DFT results

## TiAl₃(101)/Sr₃GeO(100) junction
r2SCAN+rVV10 results
remark: this method failed a lab check: work of separation
work of interfacial separation: 1.35 J m⁻²

## Pm-3m NdCd(110) on R-3m RbHoO2(10-14)
r2SCAN+rVV10 results
remark: this method failed a lab check: work of separation
work of interfacial separation: 0.98 J m⁻²